First-principles data

formula	space group	system	method	remark	result
Ni₃Se₄Te₂	C2/m	(110) surface, 7.2 Å film	HSEsol	-	electronic density of states near the Fermi level (within about 0.2 eV) 0.341 states/eV per atom
BiInSn	P3m1	(112̄0) surface, 3.4 Å film	PBEsol	doubtful	electronic density of states near the Fermi level (within about 0.2 eV) 0.538 states/eV per atom
OTi₆	Cmmm	(100) surface, 8.8 Å film	r2SCAN	-	electronic density of states near the Fermi level (within about 0.2 eV) 1.202 states/eV per atom
Mg2Sc3Ni2	Cmmm	(110) surface, 10.8 Å film	vdW-DF-cx	-	electronic density of states near the Fermi level (within about 0.2 eV) 1.113 states/eV per atom; largest atomic spin magnetic moment 0.017 μ_B
S₆Sn₂Ta	C2/m	2D sheet, 2 layers	LDA	-	electronic density of states near the Fermi level (within about 0.2 eV) 0.186 states/eV per atom
La₂MgN₂	I4/mmm	(100) surface, 9.3 Å film	PBEsol	-	electronic density of states near the Fermi level (within about 0.2 eV) 0.554 states/eV per atom
CaNiSi₂	Cmcm	-	LDA	-	electronic density of states near the Fermi level (within about 0.2 eV) 0.414 states/eV per atom
C₂TcU	Pnma	(001) surface, 11.0 Å film	r2SCAN	-	electronic density of states near the Fermi level (within about 0.2 eV) 1.309 states/eV per atom
CaMg5Ag2	Immm	-	r²SCAN+SOC	-	electronic density of states near the Fermi level (within about 0.2 eV) 0.465 states/eV per atom
CuLaRuY	F4̄3m	(110) surface, 12.2 Å film	HSEsol+SOC	-	electronic density of states near the Fermi level (within about 0.2 eV) 0.544 states/eV per atom
IrNb₃Pt₂	P4/mmm	(101) surface, 8.2 Å film	BLYP	-	electronic density of states near the Fermi level (within about 0.2 eV) 0.932 states/eV per atom
Ag₂CuMg	I4/mmm	-	TM	-	electronic density of states near the Fermi level (within about 0.2 eV) 0.294 states/eV per atom; mean Fermi velocity ⟨v_F⟩ 12.11 10⁵ m/s
AsHf	Cmcm	(001) surface, 10.9 Å film	HSE12s	-	electronic density of states near the Fermi level (within about 0.2 eV) 0.350 states/eV per atom
Pt₅Sn	Cmmm	-	HSE06	-	electronic density of states near the Fermi level (within about 0.2 eV) 0.623 states/eV per atom
PtTi₄Zn	P4/mmm	-	r²SCAN+SOC	-	electronic density of states near the Fermi level (within about 0.2 eV) 0.634 states/eV per atom
Al₅Fe₂Ti	I4/mmm	(100) surface, 3.9 Å film	r2SCAN	doubtful	electronic density of states near the Fermi level (within about 0.2 eV) 0.448 states/eV per atom
HfP₂Sc	R3̄m	(101̄0) surface, 5.3 Å film	r2SCAN	-	electronic density of states near the Fermi level (within about 0.2 eV) 0.685 states/eV per atom
Ir₅Ta₄Zn	P4/mmm	(101) surface, 11.4 Å film	optPBE-vdW	-	electronic density of states near the Fermi level (within about 0.2 eV) 0.759 states/eV per atom
TiMo4S8Se2	Cm	sheet, 2 layers	r²SCAN+D3(BJ)	-	electronic density of states near the Fermi level (within about 0.2 eV) 0.294 states/eV per atom
Au₂Cu₃	-	slab cut parallel to the (001) plane, about 15 Å thick, with Pd for the outermost Au	PBEsol	-	electronic density of states near the Fermi level (within about 0.2 eV) 0.378 states/eV per atom
CoHf₂Si₂	C2/m	(010) surface, 5.8 Å film	r2SCAN	-	electronic density of states near the Fermi level (within about 0.2 eV) 0.874 states/eV per atom
AgBaMg	I4/mmm	(100) surface, 9.4 Å film	r²SCAN+SOC	doubtful	electronic density of states near the Fermi level (within about 0.2 eV) 0.622 states/eV per atom
B₂Rh₂Sr	Fddd	(010) surface, 4.7 Å film	r2SCAN	doubtful	electronic density of states near the Fermi level (within about 0.2 eV) 0.511 states/eV per atom
InSe₃Y₄	I4/mmm	(100) surface, 11.6 Å film	PBEsol	doubtful	electronic density of states near the Fermi level (within about 0.2 eV) 0.317 states/eV per atom
MnTe₂	P3̄m1	2D sheet, 1 layer	LDA	-	electronic density of states near the Fermi level (within about 0.2 eV) 0.608 states/eV per atom; spin polarization P close to the Fermi level -54.28 %; largest atomic spin magnetic moment 2.433 μ_B; MCA energy per film area (positive: easy axis, negative: easy plane) -1.014 mJ/m²; orbital magnetic moment of the most magnetic element 0.064 μ_B
Hf₂PSe	R3m	-	LDA	-	electronic density of states near the Fermi level (within about 0.2 eV) 0.601 states/eV per atom; mean Fermi velocity ⟨v_F⟩ 4.676 10⁵ m/s
YbAl3	Pm-3m	(111) surface, 9.7 Å film	r2SCAN	doubtful	electronic density of states near the Fermi level (within about 0.2 eV) 0.922 states/eV per atom
Co₂Sc₃Si₄	C2/m	(010) surface, 7.8 Å film	r2SCAN	-	electronic density of states near the Fermi level (within about 0.2 eV) 0.814 states/eV per atom
CoRh	P4mm	(110) surface, 7.4 Å film	BEEF-vdW	-	electronic density of states near the Fermi level (within about 0.2 eV) 1.543 states/eV per atom; spin polarization P close to the Fermi level -29.67 %; largest atomic spin magnetic moment 1.889 μ_B
PtSnY	P6̄2m	(101̄0) surface, 12.9 Å film	LDA	-	electronic density of states near the Fermi level (within about 0.2 eV) 0.559 states/eV per atom
NiAs-type CoS	P6₃/mmc	-	HSE06	-	electronic density of states near the Fermi level (within about 0.2 eV) 0.343 states/eV per atom; mean Fermi velocity ⟨v_F⟩ 5.769 10⁵ m/s
MgMnSi	P4/nmm	(100) surface, 7.6 Å film	r2SCAN	-	electronic density of states near the Fermi level (within about 0.2 eV) 0.490 states/eV per atom; spin polarization P close to the Fermi level -6.26 %; largest atomic spin magnetic moment 3.702 μ_B